Computed values

BiGeC2NH8S4 in P2_1, monoclinic / HSE06 with spin-orbit coupling where it matters, averaged at 300 K / average effective mass of holes with the HSE06 hybrid functional 2.21 m_e